Computed values

PET-OMat-S (machine-learned potential) gives a Ru_Ti center in rhombohedral BaTiO3 (1 of 9 replaced) a ΔE_sub of 6.73 eV.
PBEsol gives a S_F center in a sheet of AcFBrI (1 of 9 replaced) a ΔE_sub of 5.56 eV.
PBEsol predicts that a Cs_Ba center in Ba2Pd4CuSn3 [P-4m2] (1 of 8 replaced) has a ΔE_sub of 2.35 eV.
PBEsol predicts that a Cr_Pt center in FeSi-type PtAl (1 of 32 replaced) (remark: doubtful) has a ΔE_sub of 2.43 eV.
TM predicts that a Sc_Zr center in Zr2Pd9Ge [P4/mmm] (1 of 4 replaced) (remark: doubtful: it includes the strain energy of another functional's geometry) has a ΔE_sub of -0.25 eV.
HSE06 gives a N_O center (next to 2 Nb) in NaBa3Nb2O9 [P-3m1] (1 of 18 replaced) (remark: doubtful: the cell isn't fully relaxed) a ΔE_sub of 4.25 eV.
r2SCAN predicts that an Ir_Pt center in fluorite-type PtSn2 [Fm-3m] (1 of 8 replaced) has a ΔE_sub of 0.25 eV.
PBEsol gives a B_Si center in wurtz-stannite Cu2FeSiS4 (1 of 4 replaced) a ΔE_sub of 0.67 eV.